Simulation summary

crystal & case & functional & remark & average effective coordination number (ECN) of indium atoms & average In–ligand distance in the first coordination shell [Å] & avg. In partial charge (Bader) [e] & avg. bond-vector change (far from dopants) [Å] \\
\hline
substrate-free film of 6 cation layers cut parallel to (10-10) from a wurtzite-type GaN crystal (P63mc) & 2×1, bare, 1 In for Ga per cell (33 Å²), dopants in the middle layers of the film & r²SCAN+rVV10 & not checked against measurements & 4.0 & 2.113 & 1.57 & 0.01 \\